Simulation summary

* monoclinic TlRbLi₂TeSe [Pm, no. 6], (001) plane strained biaxially by +3%, remaining dimensions unchanged: GGA-PBEsol average nearest-neighbor distance ⟨dNN⟩ 2.896 angstrom, smallest first-neighbour distance of tellurium 2.771 angstrom, distance from tellurium to the furthest atom in its first coordination sphere 2.910 angstrom
* monoclinic CoNi₂Pt₃Al₆ [Pm, no. 6], at the lattice parameters of CoNi₂Cu₃Al₆: r²SCAN average nearest-neighbor distance ⟨dNN⟩ 2.463 angstrom, average nearest-neighbor distance at the 14-coordinate Pt site 2.705 angstrom
* kesterite Cu₂ZnSnSe₄ [I4̄, no. 82], strained +4.5% in shear between [100] and [001]: r²SCAN average nearest-neighbor distance ⟨dNN⟩ 2.437 angstrom, smallest first-neighbour distance of zinc 2.451 angstrom, distance from zinc to the furthest atom in its first coordination sphere 2.477 angstrom
* 2H-NbSe2 [P63/mmc]: r2SCAN+D3(BJ) average nearest-neighbor distance ⟨dNN⟩ 2.598 angstrom, length of lattice vector a 3.459 angstrom, shortest interatomic distance involving Nb 2.598 angstrom; vs observed: a = 3.45 Å (2H)
* Mn8CoNi3Al4 [P-43m], +1.6% uniaxial strain along [110], other dimensions held: GGA-PBEsol (remark: doubtful) average nearest-neighbor distance ⟨dNN⟩ 2.455 angstrom, smallest first-neighbour distance of cobalt 2.449 angstrom, distance from cobalt to the furthest atom in its first coordination sphere 2.487 angstrom
* tetragonal Pd₇Al [I4/mmm, no. 139], (001) plane strained biaxially by +1.6%, remaining dimensions unchanged: r²SCAN average nearest-neighbor distance ⟨dNN⟩ 2.743 angstrom, smallest first-neighbour distance of palladium 2.726 angstrom, distance from palladium to the furthest atom in its first coordination sphere 2.838 angstrom
* ScCu3P2 [P-3m1], on the lattice of YCu3P2: r²SCAN average nearest-neighbor distance ⟨dNN⟩ 2.453 angstrom, average nearest-neighbor distance at the 14-coordinate Sc site 3.003 angstrom
* monoclinic Na₄AlGaF₁₀ [C2/m, no. 12], strained +1.8% in shear between [100] and [010]: r²SCAN average nearest-neighbor distance ⟨dNN⟩ 1.952 angstrom, smallest first-neighbour distance of gallium 1.886 angstrom, distance from gallium to the furthest atom in its first coordination sphere 1.903 angstrom